P2S3 in Pmn21, sheet, 1 layer by rVV10 (remark: doubtful) → harmonic average of the effective mass of holes over crystal directions 1.686 mₑ
ZrTiHfS3Se3 in R3 by TASK → harmonic average of the effective mass of holes over crystal directions 0.307 mₑ
Cs2AgAuCl6 in I4/mmm by hybrid DFT (HSE06) → harmonic average of the effective mass of holes over crystal directions 0.568 mₑ
ordered SrHf$_{0.5}$Zr$_{0.5}$O$_{3}$ in P4/m, No. 83 by BLYP → harmonic average of the effective mass of holes over crystal directions 1.299 mₑ, maximum phonon frequency at Γ (simulation cell) 736.9 cm⁻¹
ordered HgAl$_{2.5}$In$_{1.5}$Sb$_{4}$Te in Pm, No. 6 by N12 → harmonic average of the effective mass of holes over crystal directions 0.081 mₑ, enthalpy of mixing ΔH$_{mix}$ from the R3m end members HgIn$_{4}$Sb$_{4}$Te and HgAl$_{4}$Sb$_{4}$Te 7.699 meV atom⁻¹
Ca$_{4}$H$_{3}$F$_{5}$ in P$\bar{4}$3m, No. 215 by TM → harmonic average of the effective mass of holes over crystal directions 2.100 mₑ, median ħω of optical transitions 9.470 eV, enthalpy of mixing ΔH$_{mix}$ from the Fm$\bar{3}$m end members CaF$_{2}$ and CaH$_{2}$ 2.805 meV atom⁻¹
Ag$_{6}$AsPSe$_{8}$ in Pm, No. 6 by DFT (r2SCAN) → harmonic average of the effective mass of holes over crystal directions 1.048 mₑ, Hill shear modulus 11.80 GPa, isotropic Young's modulus in the Voigt–Reuss–Hill (VRH) scheme 32.25 GPa, enthalpy of mixing ΔH$_{mix}$ from the Pmn21 end members Ag$_{3}$PSe$_{4}$ and Ag$_{3}$AsSe$_{4}$ 0.756 meV atom⁻¹, polycrystalline Poisson's ratio ν (Hill average) 0.366, longitudinal acoustic velocity (polycrystalline average) 3.107 km/s
Ca$_{3}$SeC$_{3}$ in P$\bar{6}$m2, No. 187 by DFT (LDA) → harmonic average of the effective mass of holes over crystal directions 0.569 mₑ